Computed values

Sc3Mn2PdGe3 (space group #38) by r2SCAN → electrons per atom (filled shells, Sc 3d) 1.9, band centre from the Fermi level (filled shells, Sc 3d) -2.23 eV, electrons per atom (filled shells, Mn 3d) 5.6, band centre from the Fermi level (filled shells, Mn 3d) -3.22 eV, electrons per atom (filled shells, Pd 4d) 9.3, band centre from the Fermi level (filled shells, Pd 4d) -3.74 eV